First-principles data

With r2SCAN, we obtain for hexagonal ThCo2H2 (P6/mmm) a density of states within about 0.2 eV of the Fermi level of 0.670 states/eV per atom.
With PBEsol, we obtain for cubic CoGe (cobalt monogermanide) (Pm-3m) a density of states within about 0.2 eV of the Fermi level of 0.791 states/eV per atom, a mean Fermi velocity of 3.041 10⁵ m/s, a spin polarisation near the Fermi level of -48.08 % and a largest spin moment on one atom of 0.695 μB.
Calculations on cubic BiTe (bismuth monotelluride) (Fm-3m) with LDA yield a density of states within about 0.2 eV of the Fermi level of 0.750 states/eV per atom and a mean Fermi velocity of 12.71 10⁵ m/s.
With r2SCAN, we obtain for V2WGe6 (C222) a density of states within about 0.2 eV of the Fermi level of 0.462 states/eV per atom.
Calculations on delta′-LiAl3 (Pm-3m) (uniaxial [111] strain of +0.75%) with PBE yield a density of states within about 0.2 eV of the Fermi level of 0.315 states/eV per atom and a mean Fermi velocity of 11.92 10⁵ m/s.
Calculations on orthorhombic TaNb3N4 (Pmm2) ((001) in-plane biaxial strain of -3%) with LDA yield a density of states within about 0.2 eV of the Fermi level of 0.202 states/eV per atom.
Calculations on GeSb2Te4 (R-3m) (-1% uniaxial strain along [1-100]) with r²SCAN+rVV10 (remark: doubtful) yield a density of states within about 0.2 eV of the Fermi level of 0.307 states/eV per atom.
With PBEsol, we obtain for hexagonal FeZnO2 (P-6m2) (at the lattice parameters of MnZnO2) a density of states within about 0.2 eV of the Fermi level of 0.751 states/eV per atom, a mean Fermi velocity of 1.763 10⁵ m/s and a spin polarisation near the Fermi level of -96.27 %.